Calculated properties

| Crystal | Space group | System | Theory | Theoretical smallest direct gap [eV] |
|---|---|---|---|---|
| In2Ga2AlP5 | Cm | (010) surface, 6.0 Å film | r²SCAN | 1.091 |